DFT results

When interstitial F in 2H-WS2 (space group P63/mmc) is calculated with DD-RSH-CAM (remark: a lower state may be missing; this method missed its lab check), the (+1/−1) CTL above the VBM is 0.13 eV and the (+1/−1) CTL below the CBM is 1.49 eV.

When an isolated Cl adatom on a free-standing β-As monolayer is calculated with r2SCAN+rVV10 (remark: such values missed their lab check), the (+1/0) CTL above the VBM is 0.45 eV, the donor ionization energy (+1/0) is 1.47 eV, the defect level ε(+1/0) with respect to the vacuum level is -5.22 eV, the acceptor ionization energy (0/−1) is 1.00 eV, the (0/−1) CTL below the CBM is 0.92 eV and the defect level ε(0/-1) with respect to the vacuum level is -4.67 eV.

When La on Hf's site next to a vacancy of O in monoclinic HfO2 (space group P21/c) (on the O site with 3 Hf neighbours at a mean 2.08 Å, net spin 0 μB at charge +1 and 1 μB at charge 0) is calculated with DD-r2SCAN, the (+1/0) CTL above the VBM is 4.37 eV and the donor ionization energy (+1/0) is 2.21 eV.

We ran DD-RSH-CAM on Ca substituting for Ga in wurtzite GaN (remark: a lower state may be missing; this method missed its lab check) and found that its (+1/0) CTL above the VBM is 0.59 eV, its donor ionization energy (+1/0) is 3.05 eV, its acceptor ionization energy (0/−1) is 0.86 eV and its (0/−1) CTL below the CBM is 2.77 eV. In the lab, GaN (P63mc) shows a defect level above the valence band of 0.5 eV (for Ca, acceptor, -/0, Ga site, photoluminescence) and a defect level above the valence band of 169 meV (for Ca, acceptor activation energy).

We ran DD-r2SCAN on interstitial C in beta-Ga$_2$O$_3$ (total magnetic moment 0 μB for q = +2 and 1 μB for q = +1) (remark: one charge is never the lowest (negative U)) and found that its (+2/+1) CTL above the VBM is 4.40 eV and its (+2/+1) CTL below the CBM is 1.14 eV.

We ran PBEsol on r2SCAN geometries on thallium interstitial in hydrogenated SiCN glass, 39 at.% hydrogen (mean over the most stable site of each cell) (remark: not checked against measurements; the glass is a bond-switching model) and found that its (+1/0) CTL above the VBM is 2.28 eV.

We ran DD-RSH-CAM on Sc on C's site in 4H-SiC (space group P63mc) (on the 2b site with 4 Si neighbours at a mean 1.88 Å) (remark: less sure for a partly filled d or f shell; a lower state may be missing; a charge may not be stable; this method missed its lab check) and found that its (+1/0) CTL above the VBM is 2.89 eV, its donor ionization energy (+1/0) is 0.45 eV, its acceptor ionization energy (0/−1) is 3.02 eV and its (0/−1) CTL below the CBM is 0.31 eV. Experiment gives SiC (6H, P63mc) a defect level above the valence band of 0.24 eV (for Sc, acceptor, first of two levels, thermal ionisation energy). Experiment gives SiC (phase not stated) a defect level above the valence band of 0.5 eV (for Sc, acceptor, thermal activation energy at low concentration).

We ran DD-r2SCAN on a defect pair of a Si antisite on the N site and interstitial H in β-Si$_3$N$_4$ (space group P6$_3$/m) (lowest-energy configuration for each charge state) (remark: the pair may not be bound; not checked against measurements) and found that its (0/−2) CTL above the VBM is 5.15 eV, its d(E$_T$ − E$_V$)/dp, 0/-2 level is -9 meV/GPa and its pressure dependence of the (0/-2) level depth below E$_C$, d(E$_C$ − E$_T$)/dP is 23 meV/GPa.

We ran rev-vdW-DF2 on a single Fe atom adsorbed on a suspended 2H-MoS$_2$ monolayer (remark: such values missed their lab check) and found that its acceptor ionization energy (0/−1) is 1.72 eV, its (0/−1) CTL below the CBM is 0.01 eV and its defect level ε(0/-1) with respect to the vacuum level is -4.44 eV.

We ran r2SCAN with HSE06 band edges + a hydrogenic model with r2SCAN's band mass on Sc substituting for Zn in ZnInGaO$_4$ (space group R3m) (remark: less sure for a partly filled d or f shell; the host's gap may be too narrow; this method missed its lab check) and found that its (+1/0) CTL above the VBM is 3.00 eV and its donor ionization energy (+1/0) is 0.03 eV.

We ran DD-r2SCAN on a defect pair of Mg substituting for Hf and N substituting for O in ordered Hf$_{0.5}$Zr$_{0.5}$O$_2$ (space group Pc) (ordered phase of the alloy, minimum-energy defect configuration at each q) (remark: not checked against measurements) and found that its (+3/+2) CTL above the VBM is 1.51 eV, its d(E$_T$ − E$_V$)/dp, +3/+2 level is -22 meV/GPa and its pressure dependence of the (+3/+2) level depth below E$_C$, d(E$_C$ − E$_T$)/dP is 35 meV/GPa.

We ran HSE06 on a defect pair of a substitutional Sn impurity and a Si self-interstitial in Si-I (net magnetization 1 μB (q = +1), 0 μB (q = 0), metastable geometry for q = +1) (remark: one charge is never the lowest (negative U); it has rearranged away from the named sites; the pair isn't bound at some charges) and found that its (+1/0) CTL above the VBM is 0.69 eV and its donor ionization energy (+1/0) is 0.45 eV.

We ran r2SCAN+rVV10 on substitutional B on the Se site in freestanding InSe monolayer (remark: such values missed their lab check) and found that its (+2/+1) CTL above the VBM is -0.58 eV, its (+2/+1) CTL below the CBM is 2.65 eV, its defect level ε(+2/+1) with respect to the vacuum level is -6.85 eV, its (+1/0) CTL above the VBM is 0.46 eV, its donor ionization energy (+1/0) is 1.61 eV and its defect level ε(+1/0) with respect to the vacuum level is -5.80 eV.

We ran HSE06 on P substituting for O in quartz (SiO$_2$) (space group P3$_2$21) (remark: the host's gap may be too narrow; not checked against measurements) and found that its acceptor ionization energy (0/−1) is 4.90 eV and its (0/−1) CTL below the CBM is 2.92 eV.

When interstitial C in ZrO$_2$ (space group Pca2$_1$) is calculated with HSE06 (remark: a lower state may be missing; the host's gap may be too narrow; this method missed its lab check), the (+4/+2) CTL above the VBM is 2.87 eV, the (+4/+2) CTL below the CBM is 2.66 eV, the (+2/0) CTL above the VBM is 3.41 eV and the (+2/0) CTL below the CBM is 2.12 eV.

We ran DD-r2SCAN on a substitutional Fe impurity in diamond (C) (total magnetic moment 1 μB for q = +1 and 0 μB for q = 0) and found that its (+1/0) CTL above the VBM is 0.52 eV and its donor ionization energy (+1/0) is 5.07 eV.

We ran HSE06 on free-standing 1T-ZrS$_2$ monolayer with Cr at the Zr site (remark: such values missed their lab check) and found that its (+1/−1) CTL above the VBM is 0.46 eV, its (+1/−1) CTL below the CBM is 1.60 eV and its defect level ε(+1/-1) with respect to the vacuum level is -6.65 eV.

We ran DD-RSH-CAM on Ag on W's site in 2H-WSe2 (space group P63/mmc) (remark: less sure for a partly filled d or f shell; a lower state may be missing) and found that its (+1/0) CTL above the VBM is 0.26 eV, its donor ionization energy (+1/0) is 1.24 eV, its acceptor ionization energy (0/−1) is 0.60 eV, its (0/−1) CTL below the CBM is 0.91 eV, its (−1/−2) CTL above the VBM is 1.15 eV and its (−1/−2) CTL below the CBM is 0.36 eV.

We ran HSE06 on interstitial Si in ordered Sc$_{0.125}$Al$_{0.875}$N (space group Cm) (ordered alloy) (remark: a lower state may be missing; the guest may have taken a host atom's site; a charge may not be stable; the host's gap may be too narrow; this method missed its lab check) and found that its (+4/+3) CTL above the VBM is 2.42 eV, its (+4/+3) CTL below the CBM is 2.95 eV, its (+3/+2) CTL above the VBM is 2.62 eV and its (+3/+2) CTL below the CBM is 2.75 eV.

We ran HSE06 on an adatom of Au on free-standing monolayer GeS (puckered) (remark: such values missed their lab check) and found that its (+1/0) CTL above the VBM is 1.18 eV, its donor ionization energy (+1/0) is 1.27 eV, its defect level ε(+1/0) with respect to the vacuum level is -4.41 eV, its acceptor ionization energy (0/−1) is 1.57 eV, its (0/−1) CTL below the CBM is 0.89 eV and its defect level ε(0/-1) with respect to the vacuum level is -4.02 eV.

We ran HSE06 on Re on La's site in hexagonal La2O3 (space group P-3m1) (remark: spin-orbit coupling matters here, and is left out; less sure for a partly filled d or f shell; r2SCAN misplaces the host's 4f levels; the host's gap may be too narrow) and found that its (+4/+3) CTL above the VBM is 1.74 eV, its (+4/+3) CTL below the CBM is 3.54 eV, its (+3/+2) CTL above the VBM is 2.52 eV, its (+3/+2) CTL below the CBM is 2.76 eV, its (+2/0) CTL above the VBM is 3.16 eV and its (+2/0) CTL below the CBM is 2.12 eV.